DFT results

formula	case	functional	remark	E_slab+ads − E_slab − E_ads,free [eV]
CF₃COOH/Mo(110), clean surface	molecularly adsorbed at 0.89 per nm²	r2SCAN+rVV10	this method missed its lab check	-2.39